Computed values

With LDA, we obtain for a sheet of monoclinic ordered In₀.₂₅Ga₀.₇₅Se [Cm] (1-layer slab) (remark: doubtful) an ionization energy of 5.92 eV.
With LDA, we obtain for a sheet of Mo₃SeS₂Te₃ (remark: doubtful) an ionization energy of 4.91 eV.